DFT results

Crystal & System & Theory & Remark & Reaction energy of the same dissociation, from separated reactants to the lowest product found (bonding may differ from the equation) [eV] \\
\hline
bare Ge(100), with buckled dimers (p(2×2)) & etch step Br2(g) → 2 Br (each on 1 Ge) (Br2 breaking its Br-Br bond), 1.28 nm² cell & HSE06-D3(BJ)//r2SCAN+rVV10 & not checked against measurements & -4.08 \\